formula	space group	system	functional	result
CaSc2O4	Pnma	+1.5% [010] uniaxial strain	HSE	theoretical smallest direct gap 5.216 eV
NbTiCo10	R-3	-	PBEsol+DMFT	largest lasting moment of a d shell in the paramagnet 0.496 μB; largest instantaneous moment of a d shell 1.728 μB; mass enhancement of the quasiparticles 1.699
Hf3Co4Ga	P4/mmm	-	GGA-PBEsol	magnetic moment 0.18 μB per atom
Hf3Mo4	I4/mmm	-	vdW-DF	density of states within about 0.2 eV of the Fermi level 1.296 states/eV per atom